Simulation summary

Calculations on La<sub>2</sub>Pt<sub>4</sub>Sb<sub>3</sub>As (P-4m2) with r²SCAN yield an electrons per atom (filled shells, La 5d) of 2.1, a band centre from the Fermi level (filled shells, La 5d) of -2.80 eV, an electrons per atom (filled shells, La 4f) of 0.2, a band centre from the Fermi level (filled shells, La 4f) of -1.90 eV, an electrons per atom (filled shells, Pt 5d) of 9.0 and a band centre from the Fermi level (filled shells, Pt 5d) of -3.81 eV. Calculations on HgPdF<sub>4</sub> (P2<sub>1</sub>/c) with r²SCAN yield an electrons per atom (filled shells, Hg 5d) of 9.9, a band centre from the valence band top (filled shells, Hg 5d) of -5.05 eV, an electrons per atom (filled shells, Pd 4d) of 8.3, a band centre from the valence band top (filled shells, Pd 4d) of -1.69 eV, an electrons per atom (filled shells, F 2p) of 5.7 and a band centre from the valence band top (filled shells, F 2p) of -4.02 eV. With r²SCAN, we obtain for Mg3Rh2 (P4/mbm) an electrons per atom (filled shells, Rh 4d) of 9.0 and a band centre from the Fermi level (filled shells, Rh 4d) of -2.11 eV. With r²SCAN, we obtain for Zr2Ni2AlBi (I-42d) an electrons per atom (filled shells, Bi 6s) of 1.6, a band centre from the valence band top (filled shells, Bi 6s) of -11.49 eV, an electrons per atom (filled shells, Bi 6p) of 3.7 and a band centre from the valence band top (filled shells, Bi 6p) of -3.14 eV. Calculations on SrCa2Pt2 (Cmc21) with r²SCAN yield an electrons per atom (filled shells, Pt 5d) of 9.5 and a band centre from the Fermi level (filled shells, Pt 5d) of -2.87 eV. With r²SCAN, we obtain for AgMoTeO6 (P-31c) an electrons per atom (filled shells, Ag 4d) of 9.9, a band centre from the valence band top (filled shells, Ag 4d) of -2.04 eV, an electrons per atom (filled shells, Mo 4d) of 3.5, a band centre from the valence band top (filled shells, Mo 4d) of -5.13 eV, an electrons per atom (filled shells, Te 5s) of 0.8 and a band centre from the valence band top (filled shells, Te 5s) of -10.79 eV. With r²SCAN, we obtain for CaPd<sub>2</sub>Ag<sub>10</sub> (Fmmm) an electrons per atom (filled shells, Pd 4d) of 9.5, a band centre from the Fermi level (filled shells, Pd 4d) of -2.41 eV, an electrons per atom (filled shells, Ag 4d) of 9.9 and a band centre from the Fermi level (filled shells, Ag 4d) of -4.72 eV. Calculations on VFeIrGa (F-43m) with r²SCAN yield an electrons per atom (filled shells, V 3d) of 3.8, a band centre from the Fermi level (filled shells, V 3d) of -2.57 eV, an electrons per atom (filled shells, Fe 3d) of 6.8, a band centre from the Fermi level (filled shells, Fe 3d) of -2.32 eV, an electrons per atom (filled shells, Ir 5d) of 8.0 and a band centre from the Fermi level (filled shells, Ir 5d) of -3.77 eV. With r²SCAN, we obtain for Ge2KZn2 (I4/mmm, #139) an electrons per atom (filled shells, Ge 4p) of 3.6 and a band centre from the Fermi level (filled shells, Ge 4p) of -2.57 eV. Calculations on La2ScPt3Ga4 (P-4m2) with r²SCAN yield an electrons per atom (filled shells, Pt 5d) of 8.9, a band centre from the Fermi level (filled shells, Pt 5d) of -3.52 eV, an electrons per atom (filled shells, Ga 4s) of 1.2, a band centre from the Fermi level (filled shells, Ga 4s) of -6.55 eV, an electrons per atom (filled shells, Ga 4p) of 2.2 and a band centre from the Fermi level (filled shells, Ga 4p) of -2.69 eV. Calculations on Nb<sub>13</sub>Pd<sub>3</sub> (Amm2) with r²SCAN yield an electrons per atom (filled shells, Nb 4d) of 4.2, a band centre from the Fermi level (filled shells, Nb 4d) of -1.96 eV, an electrons per atom (filled shells, Pd 4d) of 9.1 and a band centre from the Fermi level (filled shells, Pd 4d) of -3.76 eV. Calculations on KDy(C<sub>2</sub>O<sub>4</sub>)(SO<sub>4</sub>)·H<sub>2</sub>O (P2<sub>1</sub>/c) with r2SCAN+rVV10 yield an electrons per atom (filled shells, C 2p) of 1.8, a band centre from the valence band top (filled shells, C 2p) of -6.51 eV, an electrons per atom (filled shells, S 3p) of 1.2, a band centre from the valence band top (filled shells, S 3p) of -5.88 eV, an electrons per atom (filled shells, O 2p) of 4.8 and a band centre from the valence band top (filled shells, O 2p) of -3.08 eV.